DFT results

r²SCAN+rVV10 predicts that V(110) on YTaO4(010) (remark: this method failed a lab check: a work of adhesion's change between two substrates) has a separation work of 2.06 J/m^2, an adhesion work (no more than twice the surface energy of the metal) of 2.06 J/m^2 and a contact angle (CA) of 107 deg.